## monoclinic Nb2P4O15 [P21, monoclinic], n-type carriers
HSE06 + SOC results
remark: The electrons are so heavy that they may hop rather than move in bands, which the calculation assumes
Seebeck coefficient at 300 K (doping 1e+18 per cm³): -659 μV/K
Seebeck coefficient at 300 K (doping 1e+19 per cm³): -461 μV/K
Seebeck coefficient at 300 K (doping 1e+20 per cm³): -263 μV/K
Seebeck coefficient at 300 K (doping 1e+21 per cm³): -63 μV/K

## K2S2 [P-62m]
r²SCAN and r²SCAN+rVV10 results
largest Pockels coefficient: 0.02 pm/V
largest n3r: 0.08 pm/V
largest n3r over the permittivity along the field: 0.02 pm/V

## NASICON-type Li3In2P3O12 [R-3, rhombohedral]
r²SCAN results
strongest infrared line: 1029 cm-1
strongest infrared line's intensity: 1953 km/mol
total infrared intensity: 13281 km/mol
highest polar longitudinal frequency: 1282 cm-1

## rhombohedral InZnF6 [R-3, rhombohedral], calculated at 300 K
r²SCAN results
frequency below which heat is carried (50%): 48 cm-1
frequency below which heat is carried (90%): 142 cm-1

## clinopyroxene CaZnGe2O6 [C2/c], holes
r²SCAN + SOC results
remark: The holes are so heavy that they may hop rather than move in bands, which the calculation assumes
Seebeck coefficient at 900 K (doping 1e+18 per cm³): 860 μV/K
Seebeck coefficient at 900 K (doping 1e+19 per cm³): 662 μV/K
Seebeck coefficient at 900 K (doping 1e+20 per cm³): 463 μV/K
Seebeck coefficient at 900 K (doping 1e+21 per cm³): 266 μV/K

## CoIn3 [P42/mnm]
r²SCAN results
highest phonon energy: 30 meV

## monoclinic In3TlS5 [C2/m, monoclinic], calculated at 300 K
r²SCAN results
median free path (heat carriers): 2.8 nm
median speed (heat carriers): 1.4 km/s
median lifetime (heat carriers): 2.1 ps

## tetragonal Sn3NiBa [I4mm, tetragonal]
r²SCAN results
percent change of axes for 1 percent of volume (a): 0.33
percent change of axes for 1 percent of volume (c): 0.34